{"formula": "NiAs-type PtSn", "sg": "P63/mmc", "case": "Ge substitutional on Sn, 25% Ge", "xc": "HSE06 hybrid DFT", "density of electronic states g(E) within roughly 0.4 eV on either side of the Fermi level [states/eV per atom]": 0.316}
{"formula": "NbCo7", "sg": "Fm-3m", "case": "Ta substitutional on Nb, 1 in 4", "xc": "GAM", "density of electronic states g(E) within roughly 0.4 eV on either side of the Fermi level [states/eV per atom]": 1.067, "spin polarization P close to the Fermi level [%]": -78.43, "net magnetic moment of the simulation cell (spin only) [μ_B]": 37.61, "maximum local spin moment [μ_B]": 2.041}
{"formula": "Mg2RhSn", "sg": "P63/mmc", "case": "Au substituting for Rh, 1 in 8", "xc": "HISS", "density of electronic states g(E) within roughly 0.4 eV on either side of the Fermi level [states/eV per atom]": 0.229}
{"formula": "Pd2AgSe4", "sg": "I41/amd", "case": "Cu substitutional on Ag, 1 in 4", "xc": "r2SCAN meta-GGA", "density of electronic states g(E) within roughly 0.4 eV on either side of the Fermi level [states/eV per atom]": 0.480}
{"formula": "HfTiSSe3", "sg": "P3m1", "case": "I substituting for Se (site 6 of 6), 1 in 18", "xc": "r2SCAN+D3(BJ)", "density of electronic states g(E) within roughly 0.4 eV on either side of the Fermi level [states/eV per atom]": 0.341}
{"formula": "L12 TiPd3", "case": "Nb substitutional on Ti, 1 in 8", "xc": "r2SCAN+D3(BJ)", "remark": "doubtful", "density of electronic states g(E) within roughly 0.4 eV on either side of the Fermi level [states/eV per atom]": 0.948}
{"formula": "Ba2Pt3AuGa4", "sg": "P-4m2", "case": "neutral Au self-interstitial, 30-atom cell", "xc": "HSEsol", "density of electronic states g(E) within roughly 0.4 eV on either side of the Fermi level [states/eV per atom]": 0.407}
{"formula": "T′-La2CuO4", "case": "P substitutional on O (4-fold site), 1 in 20", "xc": "r2SCAN meta-GGA", "density of electronic states g(E) within roughly 0.4 eV on either side of the Fermi level [states/eV per atom]": 0.087}
{"formula": "Mg5Ag4Zn", "sg": "P4/mmm", "xc": "DFT-LDA", "remark": "doubtful", "density of electronic states g(E) within roughly 0.4 eV on either side of the Fermi level [states/eV per atom]": 0.266}
{"formula": "Pd5Cu2Sb", "sg": "Fmmm", "xc": "r2SCAN+SOC", "density of electronic states g(E) within roughly 0.4 eV on either side of the Fermi level [states/eV per atom]": 0.486}
{"formula": "La3BiO", "sg": "R-3m", "case": "Ge substitutional on Bi, 1 in 7", "xc": "HSE06 hybrid DFT", "density of electronic states g(E) within roughly 0.4 eV on either side of the Fermi level [states/eV per atom]": 0.828}
{"formula": "Nb2Mo4IrAl", "sg": "Pm", "xc": "HSE06 hybrid DFT", "density of electronic states g(E) within roughly 0.4 eV on either side of the Fermi level [states/eV per atom]": 0.790}
{"formula": "Ti5MoSe8", "sg": "Pm", "case": "middle pair", "xc": "HSE06 hybrid DFT", "density of electronic states g(E) within roughly 0.4 eV on either side of the Fermi level [states/eV per atom]": 0.371}
{"formula": "Hf2TaSSe5", "case": "neutral Hf-site vacancy (next to 2 S and 4 Se) in a sheet, 27-atom cell", "xc": "HISS", "remark": "doubtful", "density of electronic states g(E) within roughly 0.4 eV on either side of the Fermi level [states/eV per atom]": 0.193}
{"formula": "Al4Hf2NbC6", "sg": "R-3m", "case": "W substitutional on Hf, 1 in 8", "xc": "r2SCAN meta-GGA", "density of electronic states g(E) within roughly 0.4 eV on either side of the Fermi level [states/eV per atom]": 0.172}
{"formula": "Y4SiAsS2", "sg": "P2/m", "case": "Sn substituting for Si, 1 in 4", "xc": "r2SCAN meta-GGA", "density of electronic states g(E) within roughly 0.4 eV on either side of the Fermi level [states/eV per atom]": 0.223}
{"formula": "HfZr2Pd4As4", "sg": "P1", "case": "neutral Pd-site vacancy (site 1 of 4), 33-atom cell", "xc": "HSE06 hybrid DFT", "density of electronic states g(E) within roughly 0.4 eV on either side of the Fermi level [states/eV per atom]": 0.137}
{"formula": "CoCu2Al4", "sg": "R-3m", "xc": "AM05", "density of electronic states g(E) within roughly 0.4 eV on either side of the Fermi level [states/eV per atom]": 0.488, "spin polarization P close to the Fermi level [%]": -13.17, "maximum local spin moment [μ_B]": 0.575}
{"formula": "Ta4AuSiC2", "sg": "P-6m2", "case": "Cd substituting for Au, 1 in 4", "xc": "DFT-LDA", "density of electronic states g(E) within roughly 0.4 eV on either side of the Fermi level [states/eV per atom]": 0.428}
{"formula": "Sr3Au2Al7", "sg": "C2/m", "case": "Sn substitutional on Al (7-fold site), 1 in 21", "xc": "HSE06 hybrid DFT", "density of electronic states g(E) within roughly 0.4 eV on either side of the Fermi level [states/eV per atom]": 0.342}
{"formula": "Ca4Cu", "sg": "Cc", "case": "Zn substitutional on Cu, 1 in 6", "xc": "HSE06 hybrid DFT", "density of electronic states g(E) within roughly 0.4 eV on either side of the Fermi level [states/eV per atom]": 0.750}
{"formula": "In3N2P", "sg": "P3m1", "case": "Cd substitutional on In (site 3 of 6), 1 in 18", "xc": "r2SCAN+rVV10+SOC", "density of electronic states g(E) within roughly 0.4 eV on either side of the Fermi level [states/eV per atom]": 0.095}
{"formula": "Sc2HfPd3Ge3", "sg": "Amm2", "xc": "HISS", "density of electronic states g(E) within roughly 0.4 eV on either side of the Fermi level [states/eV per atom]": 0.377}
{"formula": "Mg2La", "sg": "P63/mmc", "xc": "r2SCAN meta-GGA", "density of electronic states g(E) within roughly 0.4 eV on either side of the Fermi level [states/eV per atom]": 0.963}
{"formula": "HfRh6Sn", "sg": "P4/mmm", "xc": "BEEF-vdW", "density of electronic states g(E) within roughly 0.4 eV on either side of the Fermi level [states/eV per atom]": 0.937}
{"formula": "AgIn2Ga9", "sg": "P4/mmm", "case": "neutral Ga vacancy (site 2 of 4), 24-atom cell", "xc": "HSE06 hybrid DFT", "density of electronic states g(E) within roughly 0.4 eV on either side of the Fermi level [states/eV per atom]": 0.349}
{"formula": "Zr2Nb3Fe", "sg": "R-3m", "xc": "HSE06 hybrid DFT", "density of electronic states g(E) within roughly 0.4 eV on either side of the Fermi level [states/eV per atom]": 0.625}
{"formula": "Ti3PtSi4", "sg": "Pm", "xc": "vdW-DF2", "density of electronic states g(E) within roughly 0.4 eV on either side of the Fermi level [states/eV per atom]": 0.618}
{"formula": "Nb5SiAs2", "sg": "C2/c", "xc": "r2SCAN+SOC", "density of electronic states g(E) within roughly 0.4 eV on either side of the Fermi level [states/eV per atom]": 0.518}
{"formula": "Hf2ZrNi", "sg": "P4/mmm", "case": "Y substitutional on Hf, 1 in 16", "xc": "DFT (PBEsol)", "density of electronic states g(E) within roughly 0.4 eV on either side of the Fermi level [states/eV per atom]": 0.925}
{"formula": "Zr2Ir3PtSi4", "sg": "C222", "case": "Hf substituting for Zr, 1 in 6", "xc": "r2SCAN meta-GGA", "density of electronic states g(E) within roughly 0.4 eV on either side of the Fermi level [states/eV per atom]": 0.350}
{"formula": "PdZrMoSe6", "sg": "Cm", "case": "neutral B interstitial, 27-atom cell", "xc": "OFR2", "density of electronic states g(E) within roughly 0.4 eV on either side of the Fermi level [states/eV per atom]": 0.309}